Calculated properties

Ba4Nb2WO12 (R-3m, rhombohedral) was studied in r²SCANh, of the electrons alone, at long wavelengths, where its birefringence equals 0.137 and its refractive index equals 2.080.
CaCrO3 (Pnma) was studied in r2SCAN, where its magnetic moment equals 0.00 μB per atom.
Within r²SCAN+U, Cu2CoO4 (Fd-3m, cubic) is found to have a largest atomic moment of 2.28 μB, a magnetisation of 0.17 T, a size of the spin polarisation at Fermi level of 12 % and a lead of parallel spins over the best other order of -107 meV per magnetic atom.
Mg2ZnTe3 (Imm2, orthorhombic) was studied in r²SCAN+rVV10, where its volume equals 31.6 Å³ per atom.